Within rev-vdW-DF2//r2SCAN+rVV10, the reaction O-SbCl2* + H2O → O-SbCl(OH)* + HCl (co-reactant's ligand exchange; following O-H* + SbCl3 → O-SbCl2* + HCl; the grafted Sb is bonded to one O of the surface) on hydroxylated α-cristobalite SiO2(101) with 4.9 single silanols per nm² (surface cell area 1.63 nm²) (remark: not checked against measurements) is found to have a binding energy before reaction (negative if bound) of -0.74 eV, a ΔE_rxn from the separated reactants to the separated products of 0.44 eV, a reaction energy from separated reactants to separated products, best site found of 0.33 eV, an energy of the adsorbed products relative to the separated reactants, before desorption of 0.02 eV and a product desorption energy of 0.41 eV.
The reaction N2H4 → NHNH2* + H* (dissociative adsorption) on bare AlN(10-10) surface (surface cell area 0.93 nm²) was studied in HSE06-D3(BJ)//r2SCAN+rVV10 (remark: not checked against measurements), where its binding energy before reaction (negative if bound) equals -2.65 eV, its reaction energy ΔE, separated reactants → product equals -3.30 eV and its E_rxn at the most stable site found (product vs. separated reactants) equals -3.70 eV.
Within rev-vdW-DF2//r2SCAN+rVV10, the reaction O-H* + SiH2(NEt2)2 → O-SiH2(NEt2)* + HNEt2 (first ligand exchange) on hydroxylated wurtzite ZnO (10-10) with terminal OH, bridging OH and H2O densities of 3.0, 3.0 and 3.0 nm⁻² respectively (surface cell area 1.34 nm²) (remark: not checked against measurements) is found to have a binding energy before reaction (negative if bound) of -0.69 eV, a ΔE_rxn from the separated reactants to the separated products of 0.23 eV and a reaction energy from separated reactants to separated products, best site found of -0.83 eV.
Within rev-vdW-DF2//r2SCAN+rVV10, the etch step (*N)(*O)2SiF + HF(g) → (*N)(*O)SiF2 + *OH (HF breaking the Si-O back bond) on amorphous Si2N2O surface bearing 1.7 NH2 groups, 3.4 OH groups and 3.4 NH groups per square nanometer (initial Si coordination: F 1.59, O 1.62, O 1.62, N 1.70 Å, 1.62 Å bond broken, cell area 1.18 nm²) (remark: not checked against measurements; one patch of a glass that a learned potential made; one site of one small amorphous model; the surface is metastable, as it has a lower form) is found to have a binding energy of the reactant to the surface (negative if bound) of -0.78 eV and a reaction energy E_rxn of product formation at the best site located, referenced to infinitely separated reactants of -0.39 eV.
The etch step (*Ge)(*GeH)2Ge(NH2) + HF(g) → (*Ge)(*GeH)GeF(NH2) + *GeH2 (HF breaking the Ge-Ge chain bond) on Ge(110), with one H on each top Ge atom (1.36 nm² cell) was studied in rev-vdW-DF2//r2SCAN+rVV10 (remark: not checked against measurements), where its binding energy of the reactant to the surface (negative if bound) equals -0.61 eV, its ΔE (separated reactants → product) equals 0.80 eV and its reaction energy E_rxn of product formation at the best site located, referenced to infinitely separated reactants equals 0.61 eV.
Within RPBE//r2SCAN+rVV10, the reaction H2(g) + Cl* → H* + HCl(g) (exchange with a surface group; the molecule's H atom bonds to the surface group's Cl atom, and the rest of the molecule stays on the surface) at a surface Ga atom on otherwise uncovered (110) surface of GaAs (H adsorbed on a neighbouring As atom, 1.35 nm² slab cell) (remark: not checked against measurements) is found to have a binding energy before reaction (negative if bound) of 0.06 eV and a ΔE_rxn from the separated reactants to the separated products of 0.89 eV.
The reaction N-H* + SbCl3 → N-SbCl2* + HCl (first ligand exchange) on β-Si3N4 (0001) surface with NH2 and NH densities of 6.0 and 6.0 nm⁻², respectively (surface cell area 1.50 nm²) was studied in r2SCAN+rVV10 (remark: not checked against measurements), where its binding energy before reaction (negative if bound) equals -1.31 eV, its ΔE_rxn from the separated reactants to the separated products equals 0.35 eV and its reaction energy from separated reactants to separated products, best site found equals 0.21 eV.
The reaction O-H* + Ga(NEt2)3 → O-Ga(NEt2)2* + HNEt2 (first ligand exchange) on hydroxylated (010) surface of β-Ga2O3 with terminal and bridging OH densities of 5.8 and 5.8 nm⁻², respectively (surface cell area 1.37 nm²) was studied in HSE06-D3(BJ)//r2SCAN+rVV10 (remark: not checked against measurements), where its binding energy before reaction (negative if bound) equals -1.79 eV, its reaction energy from separated reactants to separated products, best site found equals -1.89 eV and its energy of the adsorbed products relative to the separated reactants, before desorption equals -1.64 eV.
Within HSE06-D3(BJ)//r2SCAN+rVV10 with a ωB97M-V cluster correction, the etch step (*O)2(*SiCl)SiCl + Cl2(g) → (*O)2SiCl2 + *SiCl2 (Cl2 breaking the Si-Si dimer bond; O inserted in two of its back bonds) on Si(100)-(2×1):Cl with one Cl per dimer atom (1.18 nm² supercell) (remark: not checked against measurements) is found to have a binding energy of the reactant to the surface (negative if bound) of -0.17 eV and a ΔE (separated reactants → product) of -3.00 eV.
Within r2SCAN+rVV10, the ligand transfer F* + Sn(acac)2 → acac* + SnF(acac), which hands acac to a top Al atom (originally bonded to 6 F) on α-AlF3(01-12) at its sixfold-coordinated site (surface unit cell of 1.92 nm²) (remark: not checked against measurements) is found to have an initial-state adsorption energy E_ads (negative values indicate binding) of -1.69 eV, a ΔE from separated reactants to adsorbed products, prior to desorption of -3.80 eV and a ΔE_rxn (separated reactants → separated products, lowest-energy surface configuration found) of -1.48 eV.
The reaction ZrCl4 → ZrCl3* + Cl* (dissociative adsorption) on bare (101) surface of anatase TiO2 (1.16 nm² surface cell) was studied in HSE06-D3(BJ)//r2SCAN+rVV10 (remark: not checked against measurements), where its initial-state adsorption energy ΔE_ads (negative if energetically favourable) equals -2.93 eV, its product energy relative to the isolated reactants equals -2.13 eV and its reaction energy from infinitely separated reactants to the product, best site found equals -2.39 eV.
The reaction GaCl3(g) → GaCl2* + Cl* (dissociative adsorption; GaCl2 goes to the Ga atom and Cl to the N atom) at two top atoms that face each other across a trough (bare Ga and bare N) on clean (10-10) surface of GaN (surface cell area 1.32 nm²) was studied in RPBE//r2SCAN+rVV10 (remark: not checked against measurements), where its binding energy before reaction (negative if bound) equals -1.78 eV.